Computed values

Calculations on TaPt₃ (Pm3̄m) with LAK yield a DOS within ~0.2 eV of EF of 1.216 states/eV per atom and a Fermi-surface average of vF of 2.567 10⁵ m/s.
Calculations on AuPbAsO4 (P-1) with r²SCAN yield a formation energy per atom of -1.13 eV atom⁻¹.